DFT results

Task: estimate the optB86b-vdW on r2SCAN geometries result for Nb diffusion by exchange with a vacancy in cubic IrAl (Pm-3m, no. 221) (on the Ir sublattice, in a pair with one Ir vacancy).
Answer: Nb magnetic moment at the saddle point 0 μB